We ran HSE06 on r²SCAN geometries on an O vacancy (charge +1; the missing O was bonded to 1 In, 1 Ga and 2 Zn; nearest metals Ga at 1.8 Å, Zn at 2.1 Å, In at 2.3 Å, Zn at 2.7 Å and Ga at 3.5 Å) in amorphous InGaZnO4 generated with a cooling rate of 270 K/ps (remark: not checked against measurements; a learned potential made the glass; it may ionize in a larger cell; this form is never the stable one in HSE06) and found that its In, Ga and H hyperfine-induced ESR width (SD of the full spectrum about its centre) is 45.6 mT, its overall ESR hyperfine broadening from In, Ga and H nuclei (standard deviation σ, single dominant nucleus excluded) is 18.0 mT and its effective fraction of the ~170-atom cell over which the spin is delocalised (participation ratio) is 0.050.
We ran LAK on r²SCAN geometries on interstitial H (charge 0; as H on metal; nearest metals Zn at 1.7 Å, Zn at 1.8 Å, In at 2.4 Å, Zn at 3.2 Å and In at 3.3 Å) in non-crystalline In-Zn oxide of metal composition In:Zn = 1:1 (remark: not checked against measurements; a learned potential made the glass; the structure isn't a minimum in HSE06; this form is never the stable one in HSE06) and found that its In, Ga and H hyperfine-induced ESR width (SD of the full spectrum about its centre) is 13.2 mT, its overall ESR hyperfine broadening from In, Ga and H nuclei (standard deviation σ, single dominant nucleus excluded) is 10.6 mT and its effective fraction of the ~160-atom cell over which the spin is delocalised (participation ratio) is 0.064.
We ran HSE06 on r²SCAN geometries on an O vacancy holding one H (charge 0; as H on metal; the missing O was bonded to 3 Ga; nearest metals Ga at 1.7 Å, Ga at 1.9 Å, Ga at 2.1 Å, Zn at 2.6 Å and Zn at 3.4 Å) in non-crystalline Ga-Zn oxide of metal composition Ga:Zn = 1:2 (remark: not checked against measurements; a learned potential made the glass; it may ionize in a larger cell; this form is never the stable one in HSE06) and found that its In, Ga and H hyperfine-induced ESR width (SD of the full spectrum about its centre) is 89.1 mT, its overall ESR hyperfine broadening from In, Ga and H nuclei (standard deviation σ, single dominant nucleus excluded) is 8.6 mT and its effective fraction of the ~160-atom cell over which the spin is delocalised (participation ratio) is 0.036.
When an O vacancy (charge +1; the missing O was bonded to 2 In and 2 Ga; nearest metals In at 2.1 Å, Ga at 2.3 Å, In at 2.3 Å, Ga at 2.4 Å and In at 3.0 Å) in In-Ga-Zn oxide (amorphous, 3:2:1 metal atomic ratio) is calculated with r2SCAN (remark: not checked against measurements; a learned potential made the glass; it may ionize in a larger cell; this form is never the stable one in HSE06), the In, Ga and H hyperfine-induced ESR width (SD of the full spectrum about its centre) is 341.4 mT, the overall ESR hyperfine broadening from In, Ga and H nuclei (standard deviation σ, single dominant nucleus excluded) is 58.1 mT and the effective fraction of the ~170-atom cell over which the spin is delocalised (participation ratio) is 0.086.
When an O vacancy (charge +1; the missing O was bonded to 3 In and 1 Zn; nearest metals Zn at 1.8 Å, In at 2.1 Å, In at 2.2 Å, In at 2.8 Å and Zn at 3.0 Å) in amorphous In-Ga-Zn oxide (In:Ga:Zn = 5:1:3) is calculated with r2SCAN (remark: not checked against measurements; a learned potential made the glass; it may ionize in a larger cell; this form is never the stable one in HSE06), the In, Ga and H hyperfine-induced ESR width (SD of the full spectrum about its centre) is 158.2 mT, the overall ESR hyperfine broadening from In, Ga and H nuclei (standard deviation σ, single dominant nucleus excluded) is 44.6 mT and the effective fraction of the ~170-atom cell over which the spin is delocalised (participation ratio) is 0.108.
When an O vacancy (charge +1; the missing O was bonded to 1 In and 2 Ga; nearest metals Ga at 1.7 Å, In at 1.8 Å, Ga at 2.8 Å, Zn at 3.3 Å and Ga at 3.4 Å) in amorphous In-Ga-Zn oxide (In:Ga:Zn = 1:2:1) is calculated with HSE06 on r²SCAN geometries (remark: not checked against measurements; a learned potential made the glass; this form is never the stable one in HSE06), the In, Ga and H hyperfine-induced ESR width (SD of the full spectrum about its centre) is 253.9 mT, the overall ESR hyperfine broadening from In, Ga and H nuclei (standard deviation σ, single dominant nucleus excluded) is 45.9 mT and the effective fraction of the ~170-atom cell over which the spin is delocalised (participation ratio) is 0.043.
When an O vacancy (charge +1; the missing O was bonded to 2 In and 1 Ga; nearest metals Ga at 1.7 Å, In at 2.2 Å, In at 2.4 Å, Ga at 3.2 Å and Zn at 3.4 Å) in In-Ga-Zn oxide (amorphous, 3:1:2 metal atomic ratio) is calculated with r2SCAN (remark: not checked against measurements; a learned potential made the glass; it may ionize in a larger cell; this form is never the stable one in HSE06), the In, Ga and H hyperfine-induced ESR width (SD of the full spectrum about its centre) is 101.7 mT, the overall ESR hyperfine broadening from In, Ga and H nuclei (standard deviation σ, single dominant nucleus excluded) is 50.0 mT and the effective fraction of the ~170-atom cell over which the spin is delocalised (participation ratio) is 0.056.
When an O vacancy (charge +1; the missing O was bonded to 2 In, 1 Ga and 1 Zn; nearest metals Zn at 1.6 Å, In at 1.9 Å, In at 2.4 Å, Ga at 2.6 Å and Ga at 3.7 Å) in In-Ga-Zn oxide (amorphous, 2:3:1 metal atomic ratio) is calculated with HSE06 on r²SCAN geometries (remark: not checked against measurements; a learned potential made the glass; it may ionize in a larger cell; this form is never the stable one in HSE06), the In, Ga and H hyperfine-induced ESR width (SD of the full spectrum about its centre) is 611.3 mT, the overall ESR hyperfine broadening from In, Ga and H nuclei (standard deviation σ, single dominant nucleus excluded) is 15.3 mT and the effective fraction of the ~170-atom cell over which the spin is delocalised (participation ratio) is 0.028.
When an O vacancy (charge +1; the missing O was bonded to 1 In, 1 Ga and 1 Zn; nearest metals In at 2.0 Å, Ga at 2.1 Å, Zn at 2.2 Å, Ga at 3.3 Å and Ga at 3.7 Å) in In-Ga-Zn oxide (amorphous, 1:4:1 metal atomic ratio) is calculated with HSE06 on r²SCAN geometries (remark: not checked against measurements; a learned potential made the glass; this form is never the stable one in HSE06), the In, Ga and H hyperfine-induced ESR width (SD of the full spectrum about its centre) is 458.8 mT, the overall ESR hyperfine broadening from In, Ga and H nuclei (standard deviation σ, single dominant nucleus excluded) is 7.0 mT and the effective fraction of the ~170-atom cell over which the spin is delocalised (participation ratio) is 0.030.
We ran r2SCAN on an O vacancy holding one H (charge 0; as H on metal; the missing O was bonded to 1 In and 2 Ga; nearest metals Ga at 1.8 Å, In at 2.1 Å, Ga at 2.7 Å, Ga at 3.5 Å and Ga at 3.6 Å) in non-crystalline In-Ga oxide of metal composition In:Ga = 1:5 (remark: not checked against measurements; a learned potential made the glass; it may ionize in a larger cell; this form is never the stable one in HSE06) and found that its In, Ga and H hyperfine-induced ESR width (SD of the full spectrum about its centre) is 504.2 mT, its overall ESR hyperfine broadening from In, Ga and H nuclei (standard deviation σ, single dominant nucleus excluded) is 41.3 mT and its effective fraction of the ~180-atom cell over which the spin is delocalised (participation ratio) is 0.051.
When interstitial H (charge 0; as H on metal; nearest metals Zn at 1.8 Å, Zn at 1.8 Å, Zn at 2.1 Å, Zn at 2.4 Å and Ga at 3.0 Å) in In-Ga-Zn oxide (amorphous, 1:3:6 metal atomic ratio) is calculated with HSE06 on r²SCAN geometries (remark: not checked against measurements; a learned potential made the glass; the structure isn't a minimum in HSE06; this form is never the stable one in HSE06), the In, Ga and H hyperfine-induced ESR width (SD of the full spectrum about its centre) is 13.7 mT, the overall ESR hyperfine broadening from In, Ga and H nuclei (standard deviation σ, single dominant nucleus excluded) is 4.9 mT and the effective fraction of the ~150-atom cell over which the spin is delocalised (participation ratio) is 0.059.
We ran HSE06 on r²SCAN geometries on an O vacancy (charge +1; the missing O was bonded to 1 In, 1 Ga and 1 Zn; nearest metals Ga at 1.7 Å, Zn at 1.9 Å, In at 2.1 Å, Zn at 3.3 Å and In at 3.4 Å) in In-Ga-Zn oxide (amorphous, 2:1:2 metal atomic ratio) (remark: not checked against measurements; a learned potential made the glass; this form is never the stable one in HSE06) and found that its In, Ga and H hyperfine-induced ESR width (SD of the full spectrum about its centre) is 67.3 mT, its overall ESR hyperfine broadening from In, Ga and H nuclei (standard deviation σ, single dominant nucleus excluded) is 28.1 mT and its effective fraction of the ~160-atom cell over which the spin is delocalised (participation ratio) is 0.072.
We ran r2SCAN on an O vacancy (charge +1; the missing O was bonded to 1 In and 2 Zn; nearest metals In at 1.7 Å, Zn at 2.1 Å, Zn at 2.7 Å, In at 3.6 Å and In at 3.6 Å) in amorphous In-Zn oxide (In:Zn = 5:1) (remark: not checked against measurements; a learned potential made the glass; this form is never the stable one in HSE06) and found that its In, Ga and H hyperfine-induced ESR width (SD of the full spectrum about its centre) is 344.6 mT, its overall ESR hyperfine broadening from In, Ga and H nuclei (standard deviation σ, single dominant nucleus excluded) is 13.7 mT and its effective fraction of the ~170-atom cell over which the spin is delocalised (participation ratio) is 0.039.
We ran LAK on r²SCAN geometries on an O vacancy (charge +1; the missing O was bonded to 2 In and 2 Zn; nearest metals Zn at 2.1 Å, Zn at 2.2 Å, In at 2.3 Å, In at 2.6 Å and Zn at 3.3 Å) in amorphous In-Zn oxide (In:Zn = 1:2) (remark: not checked against measurements; a learned potential made the glass; it may ionize in a larger cell; this form is never the stable one in HSE06) and found that its In, Ga and H hyperfine-induced ESR width (SD of the full spectrum about its centre) is 220.2 mT, its overall ESR hyperfine broadening from In, Ga and H nuclei (standard deviation σ, single dominant nucleus excluded) is 127.4 mT and its effective fraction of the ~160-atom cell over which the spin is delocalised (participation ratio) is 0.061.
When interstitial H (charge 0; as H on metal; nearest metals Zn at 1.7 Å, Zn at 1.9 Å, Ga at 3.1 Å, Zn at 3.4 Å and Ga at 3.6 Å) in non-crystalline Ga-Zn oxide of metal composition Ga:Zn = 1:1 is calculated with LAK on r²SCAN geometries (remark: not checked against measurements; a learned potential made the glass; the structure isn't a minimum in HSE06; this form is never the stable one in HSE06), the In, Ga and H hyperfine-induced ESR width (SD of the full spectrum about its centre) is 12.5 mT, the overall ESR hyperfine broadening from In, Ga and H nuclei (standard deviation σ, single dominant nucleus excluded) is 2.4 mT and the effective fraction of the ~160-atom cell over which the spin is delocalised (participation ratio) is 0.048.
We ran HSE06 on r²SCAN geometries on interstitial H (charge 0; as H on metal; nearest metals Zn at 1.8 Å, Zn at 1.8 Å, Zn at 1.8 Å, In at 2.9 Å and Zn at 3.3 Å) in In-Ga-Zn oxide (amorphous, 5:1:6 metal atomic ratio) (remark: not checked against measurements; a learned potential made the glass; the structure isn't a minimum in HSE06; this form is never the stable one in HSE06) and found that its In, Ga and H hyperfine-induced ESR width (SD of the full spectrum about its centre) is 14.3 mT, its overall ESR hyperfine broadening from In, Ga and H nuclei (standard deviation σ, single dominant nucleus excluded) is 10.1 mT and its effective fraction of the ~160-atom cell over which the spin is delocalised (participation ratio) is 0.062.